Simulation summary

## Sc2Ag3 (space group I4/mmm, tetragonal)
DFT-PBEsol results
density of states within about 0.4 eV of the Fermi level: 0.693 states/eV per atom

## Nb5Rh (space group P2/m)
GAM results
volume: 17.5 Å³ per atom

## InGa2Al2P5 (space group I-4m2), (100) surface, 3.9 Å film
r²SCAN+D3(BJ) results
remark: doubtful: it includes the strain energy of another functional's geometry
surface energy: 0.85 J/m²

## La5Si3O (space group P63/mcm, hexagonal)
vdW-DF-cx results
density of states within about 0.4 eV of the Fermi level: 0.669 states/eV per atom

## Sr2PdAg3Zn4 (space group P-4m2), Hg substituting for Zn (site 1 of 3), 25% Hg
AM05 results
density of states within about 0.4 eV of the Fermi level: 0.464 states/eV per atom

## HfMoFe4 (space group F-43m, cubic), Zr at the Hf position, substitution level 1/4
HISS results
density of states within about 0.4 eV of the Fermi level: 0.304 states/eV per atom
spin polarisation near the Fermi level: 46.61 %
net spin moment of the cell: 40.41 μB
largest spin moment on one atom: 2.972 μB

## Tl2HgSiTe4 (space group I-42m, tetragonal), neutral Hg monovacancy, simulation box of 32 atoms
revPBE0 results
remark: doubtful: a hybrid seldom loses a moment, so this one has probably kept a false state from its start
calculated widest gap near the Fermi level: 0.906 eV
net spin moment of the cell: 0.000 μB
largest spin moment on one atom: 0.000 μB

## Zr3Re8Al (space group P3m1, trigonal)
OFR2 results
density of states within about 0.4 eV of the Fermi level: 0.750 states/eV per atom

## In6GaAlN8 (space group Cm, monoclinic), neutral In monovacancy (site 2 of 6), simulation box of 32 atoms
DFT (LDA) results
net spin moment of the cell: 2.991 μB
largest spin moment on one atom: 0.768 μB

## Ti6CBi2(101) surface (space group I4/mmm, tetragonal), 14.5 Å thick layer
DFT-PBEsol results
remark: doubtful: the average over energy may be far from the value at the Fermi level itself, and can even change the other way
density of states within about 0.2 eV of the Fermi level: 1.105 states/eV per atom

## Sr3TiCr2O9 (space group P3m1, trigonal), neutral Sr monovacancy (site 1 of 2), 45-atom supercell, referenced to the pure elements
DFT (r2SCAN) results
remark: doubtful: it includes the strain energy of another functional's geometry
defect formation energy: 8.09 eV

## GaAl5As5Sb (space group P3m1, trigonal)
DFT (r2SCAN) results
lattice constant a: 4.072 Å
lattice constant c: 19.96 Å

## triclinic La2W2O9, Na at the La position (site 1 of 2), substitution level 1/4
SCAN+rVV10 results
net spin moment of the cell: 0.000 μB

## PtNi2Cu3 (space group P-6m2), (11-20) surface, 6.4 Å film
hybrid DFT (HSE06) results
net moment: 0.34 μB per atom

## TiPt5P (space group P4/mmm), neutral Ti interstitial, 28-atom cell, from the pure elements
r²SCAN+D3(BJ)-ATM results
defect formation energy: 2.36 eV

## α-PbO2-type germanium oxide, vanadium at the Ge position, substitution level 1/8
PBEsol+U results
net spin moment of the cell: 1 μB
largest spin moment on one atom: 1.002 μB

## Ta3Pt4(110) surface (space group I4/mmm, tetragonal), 11.9 Å thick layer
optPBE-vdW results
density of states within about 0.2 eV of the Fermi level: 0.547 states/eV per atom

## Sr2CuFeO3S (space group P4/nmm, tetragonal)
DFT-PBEsol results
remark: doubtful: a reported test of magnetic order or of stability may not show what is said of it
calculated band gap: 0.00 eV

## Ti5Ge3 (space group P-31m), Sn substituting for Ge, 1 in 18
DFT (LDA) results
density of states within about 0.4 eV of the Fermi level: 0.781 states/eV per atom

## Ti4Co5Ag(110) surface (space group P4/mmm, tetragonal), 6.3 Å thick layer
hybrid DFT (HSE06) results
calculated band gap: 0.00 eV

## Nb2Ru3Al (space group P4/mmm), (110) surface, 6.6 Å film
r²SCAN+D3(BJ)+SOC results
remark: doubtful
density of states within about 0.2 eV of the Fermi level: 0.630 states/eV per atom

## Ni2AuCu(110) surface (space group P4mm, tetragonal), 7.7 Å thick layer
HSEsol results
calculated band gap: 0.00 eV

## Pb2SnS3 (space group Pmmn), (110) surface, 11.7 Å film
HSEsol results
calculated band gap: 1.35 eV

## TaNb4Mn5(101) surface (space group P4/mmm, tetragonal), 11.9 Å thick layer
DFT (r2SCAN) results
work function: 3.77 eV

## ZrRhCuSi2(100) surface (space group I-4m2, tetragonal), 7.5 Å thick layer
DFT-PBEsol results
work function: 4.49 eV

## TiVO4 (space group C2221)
PBEsol+DMFT results
largest lasting moment of a d shell in the paramagnet: 0.973 μB
largest instantaneous moment of a d shell: 1.550 μB
mass enhancement of the quasiparticles: 5.008

## Cs2KNiF6(110) surface (space group Fm-3m, cubic), 6.3 Å thick layer
DFT (r2SCAN) results
largest spin moment on one atom: 0.876 μB

## Rh2ZnGe(110) surface (space group Fm-3m, cubic), 10.6 Å thick layer
DFT-PBEsol results
work function: 4.95 eV

## Ti16Al15Ge (space group I4/mmm, tetragonal)
DFT (r2SCAN) results
density of states within about 0.4 eV of the Fermi level: 0.771 states/eV per atom

## LaTaGe(100) surface (space group P4/nmm, tetragonal), 6.1 Å thick layer
optB88-vdW results
remark: doubtful: it includes the strain energy of another functional's geometry
surface energy: 1.71 J/m²

## Ti2PSe2 (space group R-3m), sheet, 2 layers
DFT (LDA) results
work function: 5.54 eV

## AgSbS2 (space group P2/c), (001) surface, 10.8 Å film
HSE12 results
electron affinity: 3.71 eV